DFT results

r2SCAN+D3(BJ) predicts that monoclinic C₂As₂F₁₂N₂Te₄ (space group P2₁/c) (remark: doubtful) has a hole mass (harmonic mean over directions) of 4.177 m_e.
r2SCAN+D3(BJ) predicts that tetragonal GeBr₄ (space group I-42m) (at a pressure of 6 GPa) (remark: doubtful) has a hole mass (harmonic mean over directions) of 0.674 m_e.